| Crystal | Case | Theory | Remark | A_iso(¹¹⁵In) [MHz] | ¹¹⁵In HFCC (smallest-magnitude principal component) [MHz] | ¹¹⁵In HFCC (intermediate-magnitude principal component) [MHz] | Largest-magnitude principal value of the ¹¹⁵In hyperfine tensor [MHz] |
|---|---|---|---|---|---|---|---|
| low-density amorphous InGaZnO₄ (4.75 g/cm³) | In atom (neighbours O at 2.06, 2.11, 2.13, 2.13 and 2.15 Å; nearest metal Ga at 3.10 Å; 2.54 Å from the defect) at an O vacancy (charge +1; the missing O was bonded to 3 In and 1 Ga; nearest metals In at 2.0 Å, In at 2.3 Å, In at 2.5 Å, Ga at 2.7 Å and Zn at 3.5 Å) | HSE06 on r2SCAN geometries | not checked against measurements; a learned potential made the glass; this method's Ga and In couplings were 30 to 70% too small in two measured radicals; the isotropic part lacks core polarization; this form is never the stable one in HSE06 | 62.8 | 60.2 | 60.6 | 67.5 |
| In-Ga-Zn oxide (amorphous, 1:2:1 metal atomic ratio) | In atom (neighbours O at 2.12, 2.13 and 2.14 Å; nearest metal In at 3.14 Å; 1.74 Å from the defect) with the most spin in its sphere at an O vacancy (charge +1; the missing O was bonded to 1 In and 2 Ga; nearest metals In at 1.7 Å, Ga at 2.0 Å, Ga at 2.0 Å, Ga at 3.6 Å and Ga at 3.8 Å) | r²SCAN | not checked against measurements; a learned potential made the glass; this method's Ga and In couplings were 30 to 70% too small in two measured radicals; the isotropic part lacks core polarization; this form is never the stable one in HSE06 | 5814 | 5719 | 5723 | 5999 |
| In-Ga-Zn oxide (amorphous, 1:3:2 metal atomic ratio) | In atom (neighbours O at 2.05, 2.19, 2.20, 2.20, 2.29 and 2.31 Å; nearest metal Zn at 2.96 Å; 3.79 Å from the defect) at an O vacancy (charge +1; the missing O was bonded to 2 Ga and 2 Zn; nearest metals Zn at 1.6 Å, Ga at 1.8 Å, Ga at 2.3 Å, Zn at 2.4 Å and Ga at 3.4 Å) | r²SCAN | not checked against measurements; a learned potential made the glass; this method's Ga and In couplings were 30 to 70% too small in two measured radicals; the isotropic part lacks core polarization; this form is never the stable one in HSE06 | 53.5 | 52.8 | 52.8 | 54.9 |
| In-Ga-Zn oxide (amorphous, 1:1:2 metal atomic ratio) | In atom (neighbours O at 2.03, 2.14, 2.18, 2.23, 2.26 and 2.55 Å; nearest metal Ga at 2.86 Å; 4.3 Å from the defect) at an O vacancy (charge +1; the missing O was bonded to 2 Ga and 1 Zn; nearest metals Ga at 1.5 Å, Ga at 1.8 Å, Zn at 2.0 Å, In at 3.2 Å and Zn at 3.2 Å) | LAK on r2SCAN geometries | not checked against measurements; a learned potential made the glass; the structure isn't a minimum in HSE06; the isotropic part lacks core polarization; this form is never the stable one in HSE06 | 41.6 | 40.5 | 40.9 | 43.6 |